Relaxed structures from a DFT study of N on O's site near the interface of SiO2 on the polar faces of Al0.25Ga0.75N

They can include metastable forms and reference structures, such as a clean host or a free molecule. Learned potentials proposed many of the starting structures, and made any amorphous part.

A periodic cell (Al40Ga118H12N151O145Si66, charge +2, net moment 1 μB), relaxed in HSE06:
532
Lattice="11.0371 11.4701 0 -11.9201 11.4701 0 0.8757 -0.6175 24.9292" pbc="T T T"
N -2.99 7.162 0.518
N -9.177 8.839 0.458
N 2.311 8.821 0.477
N -3.419 18.652 0.514
N -6.854 11.06 0.603
N 4.629 11.058 0.611
N -2.072 4.15 0.708
N 3.301 5.709 0.745
N 0.165 6.437 0.736
N -6.064 7.93 0.7
N 5.434 7.929 0.713
N -2.514 15.624 0.688
N 2.851 17.181 0.727
N -0.28 17.914 0.715
N 0.595 14.86 0.85
N -5.675 16.362 0.753
N 5.794 16.355 0.755
N 1.04 3.394 0.876
N -0.716 9.557 0.859
N -3.692 10.314 0.873
N 7.792 10.328 0.88
N -10.032 11.89 0.893
N 1.462 11.89 0.866
N -1.544 12.593 0.936
N -4.694 13.372 0.874
N 6.787 13.372 0.888
N 3.695 14.15 0.947
N -1.16 21.035 0.866
N -1.1 1.133 0.954
N -7.781 14.165 0.965
Ga -1.182 7.706 1.247
Ga -7.386 9.3 1.224
Ga 4.103 9.292 1.231
Ga -1.618 19.184 1.243
Ga -3.453 5.393 1.263
Ga 1.927 7.022 1.289
Ga -4.264 8.505 1.316
Ga 7.227 8.515 1.324
Al -10.42 10.068 1.288
Al 1.063 10.066 1.278
Ga -8.167 12.32 1.324
Ga 3.313 12.311 1.333
Ga -0.763 16.166 1.335
Ga -3.887 16.875 1.252
Ga 1.481 18.502 1.266
Ga -2.461 2.39 1.423
Ga 2.794 3.97 1.446
Ga -0.322 4.693 1.36
Al 5.027 6.169 1.391
Al -1.986 10.848 1.444
Ga -5.125 11.554 1.354
Ga 6.357 11.556 1.368
Al 0.158 13.12 1.449
Ga -2.904 13.859 1.4
Ga 2.351 15.435 1.419
Al 4.576 17.638 1.377
Al 0.598 1.658 1.477
Al 9.497 10.858 1.456
Ga -6.006 14.641 1.505
Ga 5.465 14.636 1.502
N -1.196 7.723 3.23
N -7.366 9.233 3.227
N 4.116 9.23 3.24
N 1.112 9.987 3.207
N -3.879 16.925 3.244
N -1.636 19.196 3.224
N 0.67 21.46 3.21
N 0.635 1.653 3.341
N -0.3 4.697 3.307
N -3.437 5.449 3.252
N 5.013 6.224 3.295
N 1.981 7.018 3.277
N -4.316 8.484 3.263
N 7.169 8.49 3.276
N -2.026 10.793 3.319
N 9.457 10.802 3.33
N -5.142 11.564 3.306
N 6.341 11.563 3.322
N -8.185 12.334 3.298
N 3.293 12.326 3.305
N 0.194 13.114 3.318
N -2.942 13.88 3.346
N -0.745 16.164 3.283
N 4.57 17.691 3.28
N 1.538 18.489 3.255
N 2.817 4.006 3.381
N 8.542 13.881 3.369
N -6.005 14.682 3.419
N 5.472 14.678 3.418
N 2.374 15.469 3.356
Ga -2.078 4.218 3.931
Al 3.27 5.757 3.923
Ga 0.176 6.487 3.885
Ga -2.962 7.225 3.89
Al -6.052 7.992 3.861
Al 5.434 7.992 3.873
Al 2.392 8.764 3.888
Ga -0.686 9.503 3.861
Ga -3.818 10.276 3.904
Ga 7.674 10.28 3.917
Ga -6.899 11.026 3.916
Ga 4.584 11.021 3.923
Ga -9.959 11.805 3.876
Ga 1.512 11.798 3.873
Ga -1.593 12.6 3.909
Ga 9.894 12.601 3.936
Ga 3.686 14.133 3.941
Ga 0.594 14.912 3.928
Ga -2.523 15.684 3.914
Al -5.591 16.45 3.919
Al 5.884 16.452 3.916
Al 2.826 17.225 3.897
Ga -0.266 17.954 3.864
Ga -3.396 18.693 3.891
Al 1.951 20.233 3.878
Ga -1.124 20.976 3.862
Ga 1.041 3.446 3.958
Ga -4.705 13.348 3.962
Ga 6.777 13.351 3.968
Ga -7.789 14.133 3.953
N 3.241 5.774 5.833
N -2.949 7.253 5.845
N -6.057 8.034 5.774
N 5.429 8.035 5.795
N 2.417 8.751 5.83
N -0.691 9.519 5.821
N -9.969 11.823 5.827
N 1.503 11.812 5.832
N -1.599 12.594 5.846
N -5.586 16.451 5.817
N 5.895 16.453 5.815
N 2.801 17.235 5.804
N -0.241 17.927 5.842
N -3.382 18.72 5.849
N 1.974 20.216 5.808
N -1.13 20.992 5.816
N 1.009 3.461 5.893
N -2.021 4.23 5.882
N 0.207 6.465 5.869
N -3.856 10.315 5.863
N 7.643 10.319 5.882
N -6.876 11.018 5.885
N 4.614 11.014 5.902
N 9.893 12.595 5.879
N -4.726 13.32 5.901
N 6.765 13.323 5.909
N -7.798 14.136 5.898
N 3.683 14.131 5.886
N 0.561 14.924 5.862
N -2.472 15.693 5.865
Al 1.942 7.001 6.442
Ga -1.171 7.742 6.443
Al -7.326 9.264 6.439
Al 4.155 9.259 6.45
Ga -2.052 10.794 6.411
Ga 9.453 10.791 6.441
Ga 3.269 12.324 6.449
Ga 0.172 13.108 6.436
Ga -2.936 13.878 6.436
Ga 8.557 13.886 6.446
Ga 2.342 15.443 6.431
Al -0.73 16.176 6.433
Al 1.498 18.462 6.409
Ga -1.596 19.216 6.437
Ga 0.635 21.512 6.439
Ga 0.638 1.638 6.464
Ga 2.793 3.975 6.464
Al -0.28 4.712 6.461
Ga -3.389 5.474 6.509
Ga 5.025 6.25 6.496
Ga -4.298 8.515 6.481
Ga 7.199 8.514 6.479
Ga 1.066 10.033 6.453
Al -5.151 11.568 6.469
Al 6.346 11.57 6.467
Ga -8.209 12.325 6.474
Ga -6.014 14.669 6.487
Ga 5.469 14.672 6.47
Ga -3.833 16.936 6.505
Ga 4.577 17.728 6.484
N -2.055 10.787 8.347
N -0.731 16.148 8.322
N 1.505 18.444 8.319
N 0.674 1.605 8.414
N 2.826 3.953 8.407
N -0.274 4.694 8.353
N 1.954 7.005 8.375
N -1.201 7.762 8.391
N -4.338 8.488 8.45
N -7.288 9.244 8.356
N 4.198 9.239 8.391
N -10.387 10.107 8.409
N 9.465 10.783 8.397
N -5.159 11.594 8.367
N 6.35 11.595 8.376
N -8.237 12.377 8.435
N 3.246 12.37 8.418
N 0.202 13.067 8.381
N -2.943 13.868 8.358
N 8.556 13.88 8.373
N -6.047 14.718 8.45
N 5.444 14.711 8.434
N 2.374 15.404 8.369
N -1.614 19.244 8.386
N -3.43 5.452 8.466
N -6.407 6.256 8.483
N 5.078 6.254 8.495
N 7.173 8.495 8.455
N 1.077 10.093 8.464
N -3.881 16.918 8.464
Ga -1.616 12.584 8.934
Ga 9.897 12.607 8.935
Al -7.793 14.168 8.941
Al 3.688 14.175 8.892
Ga -0.301 17.935 8.922
Ga 1.96 20.242 8.905
Ga 1.053 3.418 9.039
Ga -2.043 4.191 9.017
Ga 0.134 6.488 8.954
Ga 2.417 8.783 8.959
Ga -0.755 9.536 8.998
Ga -3.831 10.294 8.974
Ga 7.682 10.293 8.97
Ga -6.912 11.054 9.007
Ga 4.588 11.065 8.963
Al -9.949 11.854 9.029
Al 1.512 11.878 8.968
Ga -4.71 13.393 9.007
Ga 6.792 13.406 8.992
Ga 0.595 14.876 9.003
Ga -2.497 15.641 8.997
Ga 2.849 17.166 9.008
Ga -1.103 21.001 9.034
Ga 3.299 5.71 9.053
Ga -2.966 7.247 9.093
Al -6.049 8.018 9.134
Al 5.472 7.998 9.113
Al -5.594 16.435 9.148
Al 5.892 16.443 9.116
Ga -3.364 18.7 9.065
N 3.659 14.214 10.734
N -1.624 12.595 10.836
N 9.889 12.626 10.848
N -7.829 14.22 10.784
N 1.936 20.168 10.848
N -2.02 4.126 10.937
N 0.185 6.539 10.88
N -3.805 10.3 10.892
N 7.718 10.319 10.933
N 1.538 11.892 10.928
N -2.481 15.579 10.909
N -0.258 17.954 10.851
N 1.014 3.348 10.994
N 3.229 5.783 11.04
N -2.944 7.248 11.038
N -0.729 9.578 10.986
N -6.949 11.037 10.999
N 4.581 11.064 10.97
N -9.924 11.872 10.984
N -4.667 13.4 10.958
N 6.84 13.4 10.971
N 0.558 14.789 10.951
N 2.778 17.195 10.996
N -3.321 18.692 11.003
N -1.055 21.043 11.044
N -6.133 8.086 11.128
N 5.442 8.069 11.086
N 2.419 8.784 11.058
N -5.615 16.431 11.148
N 5.886 16.416 11.082
Al 1.898 7.002 11.243
Al 1.458 18.431 11.155
Ga 1.045 10.101 11.265
Ga 3.341 12.48 11.345
Ga 9.506 10.851 11.377
Ga 6.38 11.617 11.436
Al 0.58 1.571 11.534
Ga -0.259 4.712 11.536
Ga -2.085 10.854 11.507
Ga -5.133 11.598 11.495
Ga -8.119 12.481 11.463
Al 0.087 13.037 11.517
Al -2.898 13.844 11.522
Al 8.611 13.861 11.541
Ga 5.388 14.582 11.522
Ga -0.718 16.145 11.499
Ga 7.303 8.503 11.584
Al 4.162 9.343 11.597
Ga -10.27 10.063 11.557
Ga -6.093 14.561 11.591
Ga 2.308 15.375 11.613
Ga 2.771 3.927 11.658
Ga -3.31 5.42 11.664
Ga -1.163 7.754 11.731
Ga -4.267 8.551 11.665
Al -7.521 9.349 11.651
Ga -3.741 16.871 11.657
Ga -1.542 19.198 11.724
Ga 4.536 17.701 11.786
Ga 4.976 6.254 11.866
O 4.677 13.468 12.985
O 0.244 0.983 13.147
O -8.773 9.769 13.111
O -0.199 12.384 13.112
O -6.831 13.517 13.053
H 2.393 15.212 13.13
H 2.842 3.888 13.184
H -0.953 7.922 13.245
O 8.819 13.525 13.234
O -2.584 13.591 13.205
O -0.565 16.562 13.246
H -1.343 19.316 13.246
O -0.105 5.205 13.272
O 6.459 11.184 13.316
O -5.003 11.412 13.264
O -2.785 5.241 13.382
O 7.69 8.789 13.373
O -3.982 8.923 13.434
O 3.84 9.604 13.421
O -3.251 16.711 13.382
O -2.408 11.026 13.648
O 4.525 17.523 13.612
O 4.79 6.44 13.711
O 9.145 11.017 13.783
Si -1.614 12.519 13.897
Si 9.89 12.568 13.948
Si 7.747 10.213 14.021
Si -4.001 10.419 14.005
Si -1.406 5.268 14.209
Si -1.859 16.636 14.187
N 4.18 10.124 14.561
Si 4.717 13.882 14.556
O 2.783 19.154 14.581
Si -8.471 9.271 14.685
Si -6.755 13.751 14.673
O 5.882 14.998 14.688
Si 5.643 11.148 14.779
O -5.577 14.866 14.912
Si 3.651 17.825 14.931
O -7.061 9.974 14.963
O -8.234 14.235 15.126
O 3.265 14.192 15.134
O 2.505 16.685 15.147
O -1.304 4.018 15.226
Si 4.212 6.398 15.221
O -1.439 6.573 15.202
O -1.789 15.384 15.202
O -1.82 17.923 15.197
O 3.005 5.302 15.314
O 6.899 10.357 15.428
O 5.203 12.531 15.377
O -1.281 12.847 15.437
O -0.812 1.478 15.469
O -4.548 10.514 15.533
O -6.404 12.453 15.546
O 3.578 7.855 15.621
O 0.688 14.647 15.577
O 1.143 3.306 15.801
O -9.574 9.535 15.838
Si 2.179 15.232 15.764
Si 2.691 3.797 15.869
O -3.8 5.639 15.864
Si -6.101 10.906 15.869
Si -0.427 2.968 16.046
Si 3.389 9.365 16.04
Si -0.858 14.338 15.966
Si 6.621 15.605 16.01
O -4.103 16.879 16.009
O 1.821 9.631 16.157
Si -4.755 15.383 16.216
O -6.526 6.554 16.33
Si -2.588 6.662 16.32
Si -2.95 18.009 16.33
O 5.264 6.248 16.458
O 8.605 8.14 16.471
O -2.927 8.232 16.618
O 7.634 14.503 16.599
O -0.999 20.955 16.559
O -0.699 9.661 16.694
O -3.707 14.288 16.779
O 5.42 15.723 17.09
O 4.241 10.122 17.176
Si 0.514 20.796 17.155
Si 9.472 9.274 17.261
O 2.408 15.305 17.329
O 3.075 3.788 17.412
Si -2.129 9.386 17.436
Si 0.75 9.396 17.372
O -6.523 10.585 17.385
O 8.627 10.653 17.401
O -5.841 15.501 17.421
O -1.226 14.402 17.55
O -0.981 2.967 17.582
O -3.052 10.678 17.729
Si 5.063 17.201 17.654
O -2.093 6.093 17.753
O -2.398 17.618 17.798
Si 5.687 5.533 17.868
O 0.673 19.357 17.926
Si -2.565 2.88 17.988
O 0.917 7.906 18.017
Si -2.76 14.305 18.109
O -10.193 10.508 18.23
O -4.64 6.219 18.485
O 1.158 10.516 18.466
O 6.24 11.041 18.542
O 6.992 6.133 18.647
Si 7.819 11.344 18.649
O 8.104 12.927 18.64
Si 4.665 10.76 18.667
Si 2.613 16.022 18.739
O 3.876 17.037 18.72
Si 3.107 4.562 18.809
O -2.095 20.335 18.782
O 1.807 5.515 18.935
O 4.431 5.506 18.877
Si -3.144 5.679 18.919
O -1.605 8.96 18.915
Si -6.607 11.071 18.925
O 3.895 12.168 18.949
O -3.041 4.056 19.012
O -2.94 12.967 18.972
Si -3.39 17.141 18.989
Si -3.536 11.48 19.072
O -7.549 12.387 19.057
O -3.205 15.535 19.071
O 1.326 16.951 19.061
Si 1.282 6.989 19.327
O -5.112 11.528 19.283
Si 0.963 18.512 19.311
O 2.919 14.76 19.683
O 4.327 9.605 19.753
O -7.139 9.814 19.814
Si -10.395 11.018 19.773
O 3.195 3.363 19.865
O 2.023 1.06 20.047
O 8.402 10.685 20.016
Si 1.109 11.057 19.995
Si 3.134 13.197 20.002
O 2.252 19.2 19.994
O 2.495 7.733 20.079
Si 9.771 9.829 20.092
O 10.995 10.88 20.141
O 1.632 12.574 20.127
Si -8.441 13.265 20.102
O -2.653 6.369 20.289
O 0.008 6.754 20.308
Si -1.617 9.804 20.311
O -2.92 17.842 20.348
O -0.307 18.477 20.335
O -2.947 10.695 20.362
O -0.403 10.853 20.499
Si -8.277 9.083 20.713
Si 3.19 9.015 20.762
O -9.55 10.082 20.78
O 2.082 10.177 20.924
Si -1.388 7.014 21.073
Si -1.724 18.629 21.092
O 4.041 13.278 21.328
O -2.063 20.208 21.265
O -1.544 8.598 21.353
O -7.606 13.309 21.481
O -6.132 11.208 22.113
O 5.38 11.167 22.094
O -7.868 8.682 22.239
O 3.641 8.585 22.258
Si 4.841 12.601 22.539
O -1.444 6.387 22.586
Si -6.682 12.624 22.595
O -1.774 18.004 22.618
O 5.36 4.198 23.24
O -5.344 8.628 23.174
O 6.144 8.629 23.193
O 4.899 15.648 23.242
O 0.004 4.274 23.314
O 1.55 7.306 23.297
O 6.008 13.401 23.331
O -0.446 15.758 23.287
O 1.117 18.789 23.268
O -1.268 1.912 23.406
O -2.7 4.088 23.419
O 2.768 4.703 23.37
O -4.104 6.234 23.427
O -5.49 13.417 23.359
O -1.704 13.381 23.395
O -3.134 15.567 23.388
O 2.31 16.171 23.354
O -4.5 17.728 23.42
O 1.556 0.884 23.536
Ga -5.459 10.366 23.541
O 1.103 12.31 23.509
O 4.693 6.606 23.584
O -2.764 8.301 23.622
Si 2.717 8.349 23.59
O 8.714 8.342 23.617
O -1.147 10.319 23.642
Ga 6.04 10.365 23.552
O -3.713 10.886 23.604
O 7.778 10.914 23.609
O 4.226 18.078 23.552
Si 2.256 19.858 23.565
Ga 1.202 5.558 23.71
Si -2.55 6.713 23.716
O 2.062 9.847 23.711
O -9.468 9.872 23.709
O 10.35 10.342 23.657
O 3.677 12.158 23.66
Ga -4.895 15.185 23.724
Ga 6.57 15.174 23.723
Ga 0.749 17.046 23.685
Si -2.951 18.233 23.709
Si -1.265 3.455 23.82
O -7.789 12.132 23.751
Si -1.705 14.928 23.799
Ga -0.187 0.589 23.899
Si 4.218 5.073 23.872
Si -5.342 7.231 23.855
Si 6.167 7.23 23.866
Ga -0.642 12.037 23.879
Si 3.759 16.543 23.854
Si -2.617 9.832 24.035
Si 8.877 9.863 24.04
Si 2.302 11.413 24.031
Si -9.195 11.423 24.066
H 1.943 2.757 24.781
H 0.1 9.033 24.768
H -3.859 12.724 24.78
H 7.635 12.719 24.793
H 1.498 14.229 24.755
H -0.342 20.521 24.776
H -6.818 13.585 24.881
H 4.656 13.555 24.861
